Calculated properties

When Cr2IrSbO8 (Cmmm) (uniaxial strain ε = -0.75% along [001]) is calculated with GGA-PBEsol, the V/N is 10.3 Å³ per atom. When Bi2O2Te (I4/mmm) is calculated with MS2, the DOS near E_F (about ±0.2 eV) is 0.058 states/eV per atom. When CrVP8 (C2) is calculated with PET-OMat-S (machine-learned potential) (remark: without LO-TO splitting), the highest optical phonon frequency at Γ is 482 cm-1. We ran N12 on MgAg2SiTe4 (I-42m) (-0.5% uniaxial strain along [110]) and found that its electron band mass is 0.11 m₀. When Cu2AgNi (P2/m) ((100) plane strained biaxially by +2%) is calculated with SevenNet-0 (machine-learned potential), the ΔE vs. the undeformed cell is 6.236 meV/atom and the ⟨σ_∥⟩ (tension positive) is 3.580 GPa. When SnGa3Ag2Zr2 (Fmmm) is calculated with SevenNet-0 (machine-learned potential) (remark: doubtful: it relaxed to a cell whose proportions differ from the given one's by over 8%), the bulk modulus K is 92 GPa. We ran r²SCAN on CuBr3 (R-3m) (on the lattice of AgBr3) and found that its mean nearest-neighbour distance is 2.712 Å and its mean distance between the copper site and the 6 closest atoms is 2.795 Å. We ran SevenNet-0 (machine-learned potential) on CuFeSi (Cmcm) and found that its enthalpy of formation is -0.10 eV atom⁻¹. We ran GGA-PBEsol on NbSr3N3 (Cmcm) and found that its Θ_D (elastic) is 346.4 K. When Ni4Co3Hf2 (C2/m) is calculated with SevenNet-l3i5 (machine-learned potential), the modulus of rigidity (Hill average) is 66.90 GPa, the VRH Young's modulus is 179.1 GPa, the Poisson's ratio ν_H in the Hill approximation is 0.338, the v_L (polycrystal) is 4.969 km/s, the polycrystalline transverse sound velocity is 2.456 km/s and the Θ_D (elastic) is 351.0 K. We ran HSE on KNbO3 (P4mm) (+2% biaxial strain in the (110) plane) (remark: doubtful) and found that its electron band mass is 0.44 m₀. We ran r²SCAN on CoTiY2Si2 (P-4m2) (remark: doubtful) and found that its net magnetic moment μ is 0.26 μ_B/atom.